First-principles data

| Compound | Space group | Case | Method | Remark | Result |
|---|---|---|---|---|---|
| Ag at the coherent interface of Ir(111) with Ru(0001) | - | one solute atom per 0.77 nm², matched at 1:1 surface cells, rotated by 0°, Ru strained by 0.5% and 0.5% | DFT (r2SCAN) | not checked against measurements; an idealized interface, with no sites tried inside the Ru | segregation energy from a substitutional site in bulk Ir (negative if bound) (most stable site) -0.11 eV |
| interstitially incorporated Nb in amorphous WSi2 | - | relaxed from the largest voids, site-averaged | PBEsol on r2SCAN geometries | not checked against measurements; a learned potential made the glass | solution energy (against bulk Nb) -0.94 eV |
| monoclinic hafnium oxide | P21/c | substitutional N impurity at the O site paired with a substitutional Sr impurity at the Hf site (NO–SrHf), charge -1, on the O site with 3 Hf at 2.04 to 2.14 Å, atom: Sr with 6 O at 2.27 to 2.64 Å and 1 N at 2.68 Å, part of the defect | r2SCAN ΔSCF | such values missed their lab check, which had only other elements | core-level Sr 3d binding-energy shift (relative to Sr on Hf's site at charge -2) 1.32 eV; initial-state part of the Sr 3d shift (relative to Sr on Hf's site at charge -2) 1.29 eV; final-state (screening) part of the Sr 3d shift (relative to Sr on Hf's site at charge -2) 0.03 eV |
| CCHCHCHCO(a) → CHCHCHC(a) + CO(a) on the platinum (111) surface | - | - | harmonic transition-state theory on optB88-vdW//rev-vdW-DF2 | the same calculation in rev-vdW-DF2 missed its lab check on barriers | log10 of the forward rate constant in s⁻¹ (200 °C) 9.8; log10 of the forward rate constant in s⁻¹ (300 °C) 10.6; log10 of the forward rate constant in s⁻¹ (400 °C) 11.1; log10 of the backward rate constant in s⁻¹ (300 °C, per site at unit coverages) 4.8 |
| (101) surface of α-cristobalite SiO2 with 4.9 Q³ silanols/nm² | - | band of the O-H stretch of hydrogen-bonded OH bonded to Si (one mode per cell) at the reacting site before the step O-HfCl3* + N2H4 → O-HfCl2(NHNH2)* + HCl (earlier: HfCl4 binds at O-H and loses Cl as HCl), cell area 1.6 nm² | DFT (PBEsol) | - | mean length of the stretching bonds 0.985 Å |
| monoclinic zirconia | P21/c | substitutional Rh impurity at the Zr site (RhZr), charge +2, spin 3/2, about C1 symmetry, nucleus: O with 3 Zr at 2.06 to 2.14 Å, 5.25 Å from the atom with the most spin | r2SCAN on HSE06 geometries | a lower, rearranged state exists; the sign means little, as η is near 1 | quadrupole coupling eQVzz/h of ¹⁷O -0.63 MHz |
| zinc-blende ZnS(110) with a monolayer of H2S (one per top-layer Zn) that is one-third dissociated to SH and H | - | Br atom (bonded to Zn of the surface; accepting 2 H bonds from S) of reacted HBr (split into Br (on Zn) and H (on S)), surface coverage 0.82 nm⁻² | r2SCAN on r2SCAN+rVV10 geometries | the surface is metastable, as it has a lower form; other products may be lower | Bader charge of Br (ground state) -0.60 e; Bader charge of Br (with the core hole, counting its charge) 0.07 e; adsorbate's gain of Bader electrons with the core hole (which overstates the charge transfer) 0.33 |
| a-In–Ga–Zn–O with cation ratio In:Ga:Zn = 1:3:6 | - | O atom (bonded to 2 Ga and 1 Zn at 1.84 to 1.96 Å), pristine structure from quench run 6 | r2SCAN with semicore states | such values missed their lab check; a learned potential made the glass | quadrupole coupling C_Q of ¹⁷O 5.35 MHz |
| gas-phase dissociation Co(C2Me2)(CO)2(NO) → Co(C2Me2)(CO)2 + NO | - | C2Me2: 2-butyne | B2GP-PLYP-D3(BJ)//ωB97X-D3(BJ) | not checked against measurements; spin-contaminated | bond dissociation energy at 0 K 0.57 eV |
| Ge4SeS3 | P-1 | interstitial Cr atom (Cr(i)), alloy with an ordered atomic arrangement | DD-RSH-CAM | a lower state may be missing; a less sure level; may be too deep; less sure for a partly filled d or f shell; this method missed its lab check | transition level above valence band (+1/0) 1.20 eV; transition level below conduction band (+1/0) 0.38 eV |
| a-InZnO (In:Zn = 1:3) | - | In atom (bonded to 6 O; to 5 O without the defect; 3.59 Å from the defect) at an O vacancy holding one H (charge -1; as H on metal; the missing O was bonded to 3 In and 1 Zn; nearest metals In at 1.6 Å, In at 2.0 Å, Zn at 2.3 Å, In at 2.7 Å and In at 3.6 Å) | DFT (r2SCAN) | not checked against measurements; a learned potential made the glass; it may ionize in a larger cell; metals trap two of the electrons, and in HSE06 such forms are almost never as stable as charge +1; without the cell's charged background, about 0.2 eV higher per unit of positive charge; with the core hole its sign may differ | initial-state In 1s binding-energy shift (relative to its element's mean in the defect-free film) -0.21 eV; initial-state In 1s binding-energy shift (relative to the same atom without the defect) -0.10 eV |
| the reaction Ni(EtCp)2* → Ni(EtCp)* + (EtCp)* on Al/Ni-terminated NiAl(110) precovered with 21.9 Ni per nm² | - | 1.64 nm² cell | r2SCAN+rVV10//rev-vdW-DF2 | the same calculation in rev-vdW-DF2 missed its lab check on clean surfaces' barriers; may include the slab's own magnetism; the program warned about an electronic state; the path may rise further; only an estimate, as no saddle converged | activation barrier from the adsorbed reactant 0.87 eV; energy of the transition state relative to the gas-phase reactant -1.31 eV |